Calculated properties

According to TM, a Mg atom occupying an In lattice site (Mg_In) in InFeB2O6 (space group R-3) (1 out of 7) (remark: not the ground state) has a net μ_spin per cell of 34 μB and a maximum local spin moment of 4.066 μB. According to r²SCAN+D3(BJ)-ATM, a Bi atom occupying a Te lattice site (Bi_Te) (next to 2 Au) in K2ThAu2Te4 (space group C2/m) (1 out of 16) has a theoretical width of the largest electronic gap close to E_F of 0.710 eV and a theoretical gap between the highest occupied and lowest unoccupied levels of 0.000 eV.